DFT results

## GeBiSbSe4, sheet, +1.2% biaxial strain in its plane
DFT (PBEsol) results
remark: doubtful
electron work function: 5.71 eV